Simulation summary

r2SCAN+D4 run on CaLaAgSe₃ (#11), neutral V_Ag center, 24 atoms per supercell, pure elements as reference (remark: doubtful: it includes the strain energy of another functional's geometry) finished: formation enthalpy = 0.94 eV
PET-OMat-S (machine-learned potential) run on Hf₂Bi₃Sb₃ (#8) finished: speed of sound (shear waves, polycrystal) = 1.528 km/s, Debye temperature (elastic) = 170.2 K
r²SCAN run on ordered Sr₀.₇₅Ca₀.₂₅O (#221), neutral Heᵢ center, 32 atoms per supercell, pure elements as reference finished: formation enthalpy = 1.18 eV
PBEsol run on MgScPtCu (F-43m), neutral Pt-on-Mg antisite, 32-atom cell finished: electronic density of states near the Fermi level (within about 0.4 eV) = 0.553 states/eV per atom